rev-vdW-DF2 predicts that the band of the torsion of OH bonded to Hf (mixed with the bend of OH bonded to Hf; motion of the slab's own bonds; one mode per cell) at the reacting site after the step O-H* + O-Hf(OH)3* → (O)2Hf(OH)2* + H2O (earlier: HfCl4 binds at O-H and loses Cl as HCl, then H2O replaces the grafted group's Cl with OH, releasing HCl (three times)) on hydroxylated m-HfO₂(1̄11) with 2.3 terminal and 2.3 bridging OH groups per nm² (A_cell = 1.3 nm²) (remark: such values missed their lab check in r2SCAN+rVV10; the product may have lower forms; less sure, as it couples to atoms that were held) has a wave number (harmonic) of 296 cm-1.
r²SCAN+rVV10 predicts that the band of the skeletal bend at CH bonded to two C and Ru (the lower in wavenumber of 2 such; 3 modes per cell) at the reacting site after the step Ru(EtCp)2 → C14H17Ru* + H* (Ru(EtCp)2 dissociates at a C-H bond of an ethyl's CH3) on pristine Ir(111) (A_cell = 1.0 nm²) (remark: such values missed their lab check in r2SCAN+rVV10; the product may have lower forms) has an intensity-weighted band center in the harmonic approximation of 597 cm-1 and an ω_harm (D in place of H) of 524 cm-1.
rev-vdW-DF2 predicts that the band of the symmetric C-H stretch of CH3 bonded to N (6 modes per cell) at the reacting site after the step O-H* + Hf(NMe2)4 → O-Hf(NMe2)3* + HNMe2 on Si₀.₅Ge₀.₅(100) with OH on the Si atom and H on the Ge atom of every dimer, alternating sides along the row (A_cell = 1.2 nm²) (remark: one random arrangement of the alloy; the product may have lower forms) has an intensity-weighted band center in the harmonic approximation of 2845 cm-1.
rev-vdW-DF2 predicts that the band of the skeletal bend at Si bonded to three C and three Mo (mixed with the Mo-C stretch of CH3 bonded to Mo and Si; symmetric Mo-Si stretch of Si bonded to three C and three Mo; one mode per cell) at the reacting site after the step SiMe3(NMe2) → SiMe3* + NMe2* on pristine Mo(110) (A_cell = 1.1 nm²) (remark: such values missed their lab check in r2SCAN+rVV10; the product may have lower forms) has a wave number (harmonic) of 326 cm-1.